Calculated properties

With transition-state theory on r2SCAN+rVV10, we obtain for HfCl4 adsorbed on a full inhibitor layer of (3-aminopropyl)triethoxysilane (bound by APTES → SiC7H18NO2* + C2H5O*; 1.3 per nm²), less one molecule per cell, on bare W(110) (1.48 nm² cell) (remark: not checked against measurements; with estimated vibrations) an Arrhenius activation energy for molecular desorption (250 °C) of 3.23 eV, a lg(A/s⁻¹) for desorption of the undissociated molecule, T = 250 °C of 18.3, a lg(k_des/s⁻¹), molecular desorption, T = 150 °C of -20.1, a lg(k_des/s⁻¹), molecular desorption, T = 250 °C of -12.8 and a lg(k_des/s⁻¹), molecular desorption, T = 350 °C of -7.8. Calculations on the reaction C8H10N* + H2 → PhNMe2 + H* at a full inhibitor layer of N,N-dimethylaniline (bound by PhNMe2 → C8H10N* + ½ H2; 2.2 per nm²) on bare TiN(100) (1.78 nm² cell) with optB88-vdW//r2SCAN+rVV10 (remark: r2SCAN+rVV10 missed its lab check on layers' densities and losses) yield an activation energy E_a referenced to the adsorbed state of 0.78 eV, a transition-state level, with the zero of energy at the separated reactants of 0.68 eV, a ΔE_rxn (separated reactants → adsorbed products) of -0.22 eV, an E(separated products) − E(separated reactants) of 1.41 eV and a reaction energy for desorption of the gaseous product of 1.63 eV. Calculations on the reaction O-[C4H12NSi]* + Hf(NO3)4 → O-Hf(NO3)3* + [C4H12NSi]NO3 at a full inhibitor layer of bis(dimethylamino)dimethylsilane (bound by SiMe2(NMe2)2 + H* → SiC4H12N* + C2H7N; 1.7 per nm²) on amorphous HfO2 with 6.7 OH per 100 Å² of surface (simulation cell cross-section 1.19 nm²) with HSE06-D3(BJ)//r2SCAN+rVV10 (remark: not checked against measurements; one patch of a glass that a learned potential made) yield a ΔE_rxn (separated reactants → adsorbed products) of -0.27 eV and an E(separated products) − E(separated reactants) of 0.02 eV. Calculations on (cyclopentadienyl)tris(dimethylamido)hafnium adsorbed on a full inhibitor layer of benzenethiol (bound by PhSH → C6H5S* + ½ H2; 1.9 per nm²) on bare Ru(0001) (1.57 nm² cell, gas at 10 Pa) with transition-state theory on r2SCAN+rVV10 (remark: not checked against measurements; with estimated vibrations) yield a base-10 logarithm of the equilibrium fractional coverage of the intact adsorbate at 250 °C, without reactions of -7.3. With transition-state theory on rev-vdW-DF2//r2SCAN+rVV10, we obtain for the reaction MoOF3* + H2 → MoHF3(OH)* on wurtzite CoO(0001) with 5.7 bridging OH per nm² (a model of cobalt's native oxide), carrying the product of MoOF4 → MoOF3* + F* (1.40 nm² cell, gas at 10 Pa) (remark: not checked against measurements; the precursor's own reaction is doubtful; the product can fall back, so it assumes a further step that takes 1 s; this method nearly closes the oxide's gap; with estimated vibrations) a log₁₀ of the net reaction rate per surface site (s⁻¹) at 150 °C, side reactions ignored of -21.6, a log₁₀ of the net reaction rate per surface site (s⁻¹) at 250 °C, side reactions ignored of -19.5, a log₁₀ of the net reaction rate per surface site (s⁻¹) at 350 °C, side reactions ignored of -18.1 and a log₁₀ of the net reaction rate per surface site (s⁻¹) at 450 °C, side reactions ignored of -17.1. Calculations on H2 adsorbed on amorphous MoO3 with 4.1 OH per nm² (a model of molybdenum's native oxide), carrying the product of O-H* + Ru(dmpd)2 → O-Ru(dmpd)* + Hdmpd (1.46 nm² periodic slab, gas held at 10 Pa) with transition-state theory on r2SCAN+rVV10 (remark: not checked against measurements; one patch of a glass that a learned potential made; the precursor's own reaction is doubtful) yield a base-10 logarithm of the equilibrium fractional coverage of the intact adsorbate at 250 °C, without reactions of -7.9. With transition-state theory on HSE06-D3(BJ)//r2SCAN+rVV10, we obtain for H2 adsorbed on a full inhibitor layer of CF3COOH (bound by CF3COOH + OH* → C2O2F3* + H2O; 3.4 per nm²) on amorphous SiO2 with 4.1 OH per 100 Å² of surface (simulation cell cross-section 1.45 nm²) (remark: r2SCAN+rVV10 missed its lab check on layers' densities and losses; one patch of a glass that a learned potential made; the slab has a lower form) an Arrhenius activation energy for molecular desorption (250 °C) of 0.02 eV, a lg(k_des/s⁻¹), molecular desorption, T = 150 °C of 12.4, a lg(k_des/s⁻¹), molecular desorption, T = 250 °C of 12.5, a lg(k_des/s⁻¹), molecular desorption, T = 350 °C of 12.5 and a lg(k_des/s⁻¹), molecular desorption, T = 450 °C of 12.5. With transition-state theory on r2SCAN+rVV10, we obtain for GaCl3 adsorbed on a full inhibitor layer of aniline (bound by aniline + OH* → C6H6N* + H2O; 4.5 per nm²) on amorphous Al2O3 with 7.2 OH per 100 Å² of surface (simulation cell cross-section 1.11 nm²) (remark: not checked against measurements; one patch of a glass that a learned potential made; the slab has a lower form; with estimated vibrations) a lg(k_des/s⁻¹), molecular desorption, T = 150 °C of 12.3. With transition-state theory on r2SCAN+rVV10, we obtain for the reaction Ru(EtCp)(dmpd) → C14H19Ru* + H* (by C-H scission; Ru(EtCp)(dmpd) = (2,4-dimethylpentadienyl)(ethylcyclopentadienyl)ruthenium) at a full inhibitor layer of 3-hexyne (bound by hexyne → C6H9* + ½ H2; 2.7 per nm²) on clean Cu(111) surface (1.48 nm² periodic slab, gas held at 10 Pa) (remark: not checked against measurements; an unconfirmed saddle; the inhibitors move aside, over an unknown barrier; with estimated vibrations) an Arrhenius activation energy at 250 °C, relative to the adsorbed state of 1.65 eV, a log10 of the pre-exponential factor for the reaction from the adsorbed state in s⁻¹ at 250 °C of 14.1, a log10[k(250 °C)/s⁻¹] for the adsorbed precursor state reacting of -1.9 and a base-10 logarithm of the reactive sticking coefficient, 250 °C of -15.6. Calculations on the reaction Ru(PhEt)* + H2 → Ru(H2)* + PhEt (with the co-reactant's H-H bond parted) on AlN(0001), with NH2 on three in four of the top Al atoms and NH3 on the rest, carrying the product of Ru(PhEt)(Et-chd) → Ru(PhEt)* + Et-chd (simulation cell cross-section 1.00 nm²) with rev-vdW-DF2//r2SCAN+rVV10 (remark: not checked against measurements; the polar slab has an unscreened field; the precursor's own reaction is doubtful) yield an E(separated products) − E(separated reactants) of 0.91 eV. With transition-state theory on ωB97M-V//r2SCAN+rVV10, we obtain for bis(cyclopentadienyl)ruthenium adsorbed on NH2- and H-passivated Si(100)-(2×1) with one of each on every dimer and the NH2 groups lined up on a single side of the row (1.18 nm² periodic slab, gas held at 10 Pa) (remark: not checked against measurements) a base-10 logarithm of the equilibrium fractional coverage of the intact adsorbate at 250 °C, without reactions of -6.2.